| compound | symmetry | case | functional | work function [eV] |
|---|---|---|---|---|
| Hf₂CN | R3̄m | (112̄0)-oriented surface, 4.8 Å film | PBE | 3.11 |
| Ti₂Cu | I4/mmm | (001)-oriented surface, 21.2 Å film | WC | 4.02 |